a-InGaZnO4 (cooled at 3 K/ps) with interstitial H (charge -1, with H bonded to Zn at 1.54 Å, and 2.39 Å from the nearest O) was studied in r2SCAN (remark: a learned potential made the glass; this method's wavenumbers just missed their lab check), where its highest harmonic wavenumber of H equals 1844 cm-1 and its Bader charge of H equals -0.39 e.